First-principles data

CsLi2O4RbZn2 (C222, no. 21) / r2SCAN+D3(BJ)-ATM / lowest zone-center optical phonon frequency (negative if imaginary) 54.05 cm-1 / orientationally averaged electronic relative permittivity εr,∞ 3.424 / static refractive index n(0) averaged over directions 1.851
InKO2 (P-3m1, no. 164) / r²SCAN / formation energy per atom -1.79 eV per atom